Computed values

crystal & symmetry & method & result \\
\hline
HfPtO₄ & I4₁md, no. 109 & MACE-MPA-0 (machine-learned potential) & energy of formation -2.1 eV per atom \\
Mo3Pt5 & Pbam & r2SCAN+D3(BJ) & volume 15 Å³ per atom \\